Calculated properties

PBE+D3(BJ) gives InVS2Se2 in Cm (+0.75% [001] uniaxial strain) a net magnetization of 0.33 μ_B/atom. SCAN gives Cu<sub>2</sub>PtNi in P3m1 a net magnetization of 0.29 μ_B/atom. optB86b-vdW predicts that VSnSe<sub>4</sub> in P2/m has a net magnetization of 0.00 μ_B/atom. TPSS predicts that MnTe in P6<sub>3</sub>/mmc (+3.6% isotropic strain within the (0001) plane) has a net magnetization of 0.00 μ_B/atom. r²SCAN+rVV10 gives La<sub>2</sub>FeAlO<sub>6</sub> in P4/mmm a net magnetization of 0.50 μ_B/atom. PBE+U predicts that CaV<sub>2</sub>GeO<sub>6</sub> in Cc has a net magnetization of 0.40 μ_B/atom. DFT-PBE predicts that TiCrNi<sub>2</sub>B<sub>2</sub> in P-62m has a net magnetization of 0.16 μ_B/atom. AM05 predicts that MnCoNi<sub>6</sub> in P4/mmm (+1.6% isotropic strain within the (001) plane) has a net magnetization of 1.10 μ_B/atom. DFT-r2SCAN gives KRb3Ni2O4 in Amm2, orthorhombic (+2.4% (001) biaxial strain) a net magnetization of 0.40 μ_B/atom. DFT-PBE predicts that MnFePtNi in P4mm has a net magnetization of 1.83 μ_B/atom. PBE+U gives GdCo<sub>8</sub>Zn<sub>3</sub> in R3m a net magnetization of 0.36 μ_B/atom. DFT-PBE gives Mn2FeNi3 in Pmmm a net magnetization of 1.08 μ_B/atom. DFT-PBE predicts that NaMn<sub>7</sub>O<sub>7</sub>F in P3m1 (+1.6% [0001] uniaxial strain, lateral dimensions fixed) (remark: not the ground state) has a net magnetization of 2.19 μ_B/atom. DFT-PBEsol gives a sheet of CoPdBr4 a net magnetization of 0.57 μ_B/atom. DFT (LDA) gives Co<sub>3</sub>Cu<sub>4</sub> in R-3m a net magnetization of 0.59 μ_B/atom. DFT-HSE06 predicts that LiNbO3-type InFeO<sub>3</sub> (remark: not the ground state) has a net magnetization of 1.00 μ_B/atom.